{"compound": "Hf2AlC", "space_group": "R3m, no. 160", "method": "DFT-PBEsol", "N(E) within ~0.2 eV of EF [states/eV per atom]": 0.294, "Fermi-surface average of vF [10⁵ m/s]": 5.309}
{"compound": "TaWMo2N4", "space_group": "Pmm2", "method": "DFT-r2SCAN", "N(E) within ~0.2 eV of EF [states/eV per atom]": 0.465}
{"compound": "RbF2", "space_group": "I4/mmm", "system": "+1% uniaxial strain along [100]", "method": "AM05", "N(E) within ~0.2 eV of EF [states/eV per atom]": 1.450, "Fermi-surface average of vF [10⁵ m/s]": 1.118, "E_strained − E_unstrained [meV/atom]": 0.104, "axial stress under uniaxial loading (tensile positive) [GPa]": 0.347}
{"compound": "Hf3SSe2Te3", "space_group": "P3m1, no. 156", "system": "-3% biaxial strain in the (0001) plane", "method": "MN12-SX", "N(E) within ~0.2 eV of EF [states/eV per atom]": 0.135}
{"compound": "ReCoB2", "space_group": "Amm2, no. 38", "method": "DFT-HSE06", "N(E) within ~0.2 eV of EF [states/eV per atom]": 0.373, "Fermi-surface average of vF [10⁵ m/s]": 4.080, "arithmetic mean of the Voigt and Reuss shear moduli [GPa]": 159.5, "VRH-averaged elastic modulus E [GPa]": 416.3, "Poisson's ratio (Voigt–Reuss–Hill average)": 0.305, "longitudinal acoustic velocity (polycrystalline average) [km s⁻¹]": 6.726}
{"compound": "VMoSe2Te2", "space_group": "P-6m2, no. 187", "method": "rev-vdW-DF2", "N(E) within ~0.2 eV of EF [states/eV per atom]": 0.384, "degree of spin polarisation around EF [%]": -4.27, "maximum local spin moment [μ_B]": 0.782}
{"compound": "TiNiCuAl", "space_group": "F-43m, no. 216", "system": "-1% biaxial strain in the (001) plane", "method": "HSE12s", "N(E) within ~0.2 eV of EF [states/eV per atom]": 0.344, "Fermi-surface average of vF [10⁵ m/s]": 4.462, "E_strained − E_unstrained [meV/atom]": 1.249, "average in-plane stress (σxx + σyy)/2 (tensile > 0) [GPa]": -1.675}
{"compound": "AlBNP", "space_group": "Pmm2, no. 25", "system": "-1.2% uniaxial strain along [001]", "method": "optB86b-vdW", "N(E) within ~0.2 eV of EF [states/eV per atom]": 0.159, "Fermi-surface average of vF [10⁵ m/s]": 8.672}
{"compound": "Co2NiAl", "space_group": "P4/mmm, no. 123", "system": "at 12 GPa", "method": "DFT-PBEsol", "N(E) within ~0.2 eV of EF [states/eV per atom]": 1.207, "Fermi-surface average of vF [10⁵ m/s]": 1.936, "degree of spin polarisation around EF [%]": -63.53, "maximum local spin moment [μ_B]": 1.227}
{"compound": "ZrGe2", "space_group": "Fddd, no. 70", "method": "HSEsol+SOC", "N(E) within ~0.2 eV of EF [states/eV per atom]": 0.259}
{"compound": "ScTiNbAu", "space_group": "P4mm", "method": "AM05", "N(E) within ~0.2 eV of EF [states/eV per atom]": 1.182}
{"compound": "Li2CuBi", "space_group": "F-43m, no. 216", "method": "r²SCAN+D4", "N(E) within ~0.2 eV of EF [states/eV per atom]": 0.007}
{"compound": "Y2AgGe", "space_group": "Amm2, no. 38", "method": "DFT (LDA)", "N(E) within ~0.2 eV of EF [states/eV per atom]": 0.752, "Fermi-surface average of vF [10⁵ m/s]": 2.618}
{"compound": "LaMgAg2In2", "space_group": "P-3m1", "system": "on the lattice of SrMgAg2In2", "method": "optB86b-vdW", "N(E) within ~0.2 eV of EF [states/eV per atom]": 0.624}
{"compound": "Hf3GaN2", "space_group": "Immm, no. 71", "method": "DFT-r2SCAN", "N(E) within ~0.2 eV of EF [states/eV per atom]": 0.267}
{"compound": "PtNi2Si2", "space_group": "P4/mbm, no. 127", "method": "OFR2", "N(E) within ~0.2 eV of EF [states/eV per atom]": 0.161}
{"compound": "SrPbCu2Sb2", "space_group": "P-3m1", "method": "MS2", "N(E) within ~0.2 eV of EF [states/eV per atom]": 0.200}
{"compound": "In2Se", "space_group": "Cmcm, no. 63", "system": "on the lattice of In2Te", "method": "DFT-PBEsol", "N(E) within ~0.2 eV of EF [states/eV per atom]": 0.307}
{"compound": "InTeS", "space_group": "Cmcm, no. 63", "system": "at 1.5 GPa", "method": "DFT-PBEsol", "N(E) within ~0.2 eV of EF [states/eV per atom]": 0.232}
{"compound": "TiPdIn", "space_group": "Cmcm", "system": "on the lattice of HfPdIn", "method": "HISS", "N(E) within ~0.2 eV of EF [states/eV per atom]": 0.358, "degree of spin polarisation around EF [%]": -1.70, "maximum local spin moment [μ_B]": 1.227}
{"compound": "TiN", "space_group": "P-6m2, no. 187", "method": "DFT (LDA)", "N(E) within ~0.2 eV of EF [states/eV per atom]": 0.959, "Fermi-surface average of vF [10⁵ m/s]": 2.321, "degree of spin polarisation around EF [%]": 4.11, "maximum local spin moment [μ_B]": 0.108}
{"compound": "PtAl3", "space_group": "P2_1/m, no. 11", "method": "HISS", "remark": "doubtful: the k-mesh, or the interpolation on it, may be too coarse", "N(E) within ~0.2 eV of EF [states/eV per atom]": 0.234}
{"compound": "Nb4SiC2P", "space_group": "P-6m2, no. 187", "method": "HISS+SOC", "N(E) within ~0.2 eV of EF [states/eV per atom]": 0.242}
{"compound": "LaPdGe2Si", "space_group": "I4mm", "method": "DFT-PBEsol", "N(E) within ~0.2 eV of EF [states/eV per atom]": 0.263, "arithmetic mean of the Voigt and Reuss shear moduli [GPa]": 47.30, "VRH-averaged elastic modulus E [GPa]": 123.5, "c11 [GPa]": 162.7, "c12 [GPa]": 77.36, "c13 [GPa]": 80.88}
{"compound": "BaZnGe", "space_group": "P6_3/mmc, no. 194", "system": "+2.4% biaxial strain in the (0001) plane", "method": "DFT (LDA)", "N(E) within ~0.2 eV of EF [states/eV per atom]": 0.213, "E_strained − E_unstrained [meV/atom]": 8.212, "average in-plane stress (σxx + σyy)/2 (tensile > 0) [GPa]": 2.186}
{"compound": "Ga3P2Bi", "space_group": "P3m1, no. 156", "method": "LAK", "N(E) within ~0.2 eV of EF [states/eV per atom]": 0.077}
{"compound": "ZrTaV2Ge2", "space_group": "P4mm, no. 99", "method": "DFT-r2SCAN", "N(E) within ~0.2 eV of EF [states/eV per atom]": 0.379, "intraband plasma frequency ωp (isotropic average) [eV]": 3.427, "bare in-plane plasma frequency ωp,ab [eV]": 3.853, "ωp ∥ c [eV]": 2.353, "direction-averaged ρλ [10⁻¹⁶ Ω m²]": 19.07, "resistivity–mean free path product in the basal plane [10⁻¹⁶ Ω m²]": 15.35}
{"compound": "Ti2InC", "space_group": "P6_3/mmc, no. 194", "system": "+3.6% biaxial strain in the (10-10) plane, other dimensions held", "method": "rMS-RPBEl", "N(E) within ~0.2 eV of EF [states/eV per atom]": 0.317}
{"compound": "VB", "space_group": "Pnma, no. 62", "method": "DFT (LDA)", "N(E) within ~0.2 eV of EF [states/eV per atom]": 0.275}
{"compound": "Co2TaSi2", "space_group": "I4/mmm, no. 139", "method": "OFR2", "N(E) within ~0.2 eV of EF [states/eV per atom]": 0.442}
{"compound": "VS", "space_group": "Pnma", "system": "-1% biaxial strain in the (001) plane", "method": "DFT-r2SCAN", "N(E) within ~0.2 eV of EF [states/eV per atom]": 0.841, "E_strained − E_unstrained [meV/atom]": 2.308, "average in-plane stress (σxx + σyy)/2 (tensile > 0) [GPa]": -2.865}
{"compound": "Zr3FeO", "space_group": "Pm-3m, no. 221", "system": "on the lattice of Zr3TiO", "method": "DFT (LDA)", "N(E) within ~0.2 eV of EF [states/eV per atom]": 1.114, "degree of spin polarisation around EF [%]": -28.23, "maximum local spin moment [μ_B]": 2.583}